Computed values

Compound	Space group	Method	V/N [Å³/atom]
KReF6	Fm-3m	DFT-PBEsol	23.1